crystal & space group & theory & HSE06 bulk modulus [GPa] & modulus of rigidity from HSE06 [GPa] & Young's modulus calculated with HSE06 [GPa] \\
\hline
Ba$_{2}$CaSeO$_{6}$ & Fm$\bar{3}$m, cubic & HSE06 & 121 & 73 & 182 \\